First-principles data

| crystal | system | theory | remark | ²⁹Si A-tensor principal component of least magnitude [MHz] | middle principal silicon-29 HFC value by magnitude [MHz] | largest-magnitude principal value of the ²⁹Si hyperfine tensor [MHz] |
|---|---|---|---|---|---|---|
| diamond cubic silicon | As–Pt complex (AsSi–PtSi), charge 0, spin 1/2, about Cs symmetry, nucleus: Si with 4 Si at 2.35 to 2.39 Å, 3.79 Å from the atom with the most spin, mean of 2 alike | HSE06 hybrid DFT | the isotropic part lacks core polarization | -21.6 | -22.2 | -30.3 |